## gas-phase reaction Al(CH3CH(CH3)O)(CH3)2 + cyclo[NHSiH2NHSiH2] → Al(cyclo[NSiH2NHSiH2])(CH3)2 + CH3CH(CH3)OH, second reactant: a molecular model of a silazane ring of two Si; surface modeled: silicon nitride
ωB97X-D3(BJ) results
remark: a structure keeps a stray imaginary mode
molar activation entropy from infinitely separated reactants along the singlet reaction path at 1 bar and 298 K: -197.5 J/(mol K)
zero-point energy of the singlet transition state relative to the separated reactants: -3.2 kJ/mol

## wet-etch step in which aqueous OH⁻ breaks the Sn-O bond of the SnO2 cluster model Sn(OH)3-OSn(OH)3, no further explicit waters, etchant at 1 mol/L, hydrolysis
r²SCAN-D4/SMD//B3LYP-D4 results
remark: this method missed its lab check; the change with temperature is unreliable; the metal has fewer neighbors than in many solids, so may react far more easily than its film; the metal may hold too few waters; with so few waters the separated reactants lie too high, so the etchant seems too reactive; ωB97M-V's barriers on metals are below measured ones; forms with a further bridge, which can be much lower, were left out
log10 k (Eyring, per bond, k in s⁻¹, 80 °C, 1 M etchant): -1.5

## vacuum-separated Hf0.5Zr0.5O2 (101) slab containing 8 cation planes and constructed from the non-centrosymmetric orthorhombic structure (space group Pca2_1), polar axis along c, alternating Hf and Zr planes, clean surfaces
r²SCAN+rVV10 results
remark: not checked against measurements
effective CN in cation plane 7, counted from the surface toward which the polarization points: 6.1
effective CN in cation plane 8, counted from the surface toward which the polarization points: 4.8

## amorphous HfO2 with a surface OH density of 6.7 nm⁻², C atom (bonded to H and 2 C) of intact adsorbed acetylacetone (enol), surface coverage 0.84 nm⁻²
r²SCAN ΔSCF on r²SCAN+rVV10 geometries results
remark: not checked against measurements; one small patch, and a learned potential made the glass
BE(C 1s) − BE(C 1s of C bonded to H and 2 C in Hacac gas): -0.47 eV
initial-state part of the C 1s shift (relative to C bonded to H and 2 C in gaseous Hacac): 0.65 eV
final-state (screening) part of the C 1s shift (relative to C bonded to H and 2 C in gaseous Hacac): -1.12 eV

## bare Mo(110), surface Mo atom (bonded to H and 10 Mo, and to Si of the adsorbate; level with the adsorbate-free surface's top heavy atom; one of 2 alike) beside the adsorbed product of the step SiH3(NiPr2) → SiH3* + NiPr2*, coverage 0.89 per nm²
r²SCAN+rVV10 results
remark: the product may have lower forms
Mo–H bond length: 1.84 Å
length of the shortest molybdenum–molybdenum bond: 2.70 Å
maximum Mo–Mo bond length: 3.17 Å
surface–adsorbate Mo–Si bond length: 2.51 Å

## reaction 1.321 MoSi2(s) + MoF5(g) → 0.4643 Mo5Si3(s) + 5/4 SiF4(g)
RPBE//rev-vdW-DF2 results
remark: this method missed its lab check, putting depositions too far uphill
reaction energy without zero-point or thermal corrections: -4.70 eV
Gibbs free energy of reaction at 200 °C and 1 bar partial pressure of each gas: -4.63 eV
Gibbs free energy of reaction at 300 °C and 1 bar partial pressure of each gas: -4.62 eV
Gibbs free energy of reaction at 400 °C and 1 bar partial pressure of each gas: -4.61 eV

## ordered Ge0.25Si0.75 [P-4m2], substitutional Hf impurity at the Ge site (Hf_Ge), ordered phase of the alloy
r2SCAN results
nearest-neighbour distance dNN of Hf (neighbour: Si), charge 0: 2.58 Å
Hf displacement from the ideal lattice site, charge state 0: 0.10 Å

## OH-terminated amorphous Al2O3 (7.2 OH nm⁻²), reaction [CH3O3S]* + MoCl5 → Cl* + [CH3O3S]MoCl4 at a full inhibitor layer of methanesulfonic acid (bound by MeSO3H + OH* → CH3SO3* + H2O; 3.6 per nm²), surface cell area 1.11 nm², p = 10 Pa
transition-state theory on r²SCAN+rVV10 results
remark: not checked against measurements; from a constrained structure, not a true saddle; in the adsorbed product the ligand only bridges to the surface; one patch of a glass that a learned potential made; the slab has a lower form; the true top may be higher; with estimated vibrations
log10 of the back-reaction rate constant in s⁻¹ at 400 °C: 6.4

## transfer of one hydrogen atom from adsorbed CHCHCHCHCC to the Mo/N-terminated β-Mo2N(001) surface to leave adsorbed CCHCHCHCC
rev-vdW-DF2 results
remark: not checked against measurements
reaction energy at infinite separation of the adsorbed species: -0.24 eV

## cubic In2O3, substitutional H impurity at the O site (H_O), charge state +1, free-carrier scattering neglected, defect concentration 1 × 10²⁰ cm⁻³, T = 300 K, RTA
r²SCAN + T-matrix and Boltzmann transport results
remark: this method missed its lab check on dopants that give free carriers; the defect's scattering is probably a little low; rough, as an atom is too loosely held to be harmonic
frequency at which the cumulative κL reaches 50% of its total: 1.2 THz
mean free path below which phonons carry 50% of the heat: 170 nm

## the gas-phase protolysis SiH3N(CH3)2 + HCOOH → SiH2(N(CH3)2)(OCHO) + H2
ωB97X-D3(BJ) results
298 K reaction entropy at 1 bar: -51.9 J/(mol K)
reaction zero-point energy change ΔE_ZPE: -15.6 kJ/mol

## O-site N in amorphous Ga-Zn mixed oxide ([Ga]:[Zn] = 1:5), O site, first coordination shell in the undefected structure: 2 Ga (1.82, 1.84 Å) + 1 Zn (1.98 Å)
HISS results
remark: a learned potential made the glass; not checked against measurements, and a related check on crystals missed; one site in one model
trap depth Ec − Et (+1/−1): 2.26 eV
trap level Et − Ev (+1/−1): 1.13 eV